crystal; space group; theory; remark; highest zone-center phonon frequency [cm-1]
trigonal FeCr5Se3Te3; P3m1; PET-OMat-S (machine-learned potential); without LO-TO splitting; 213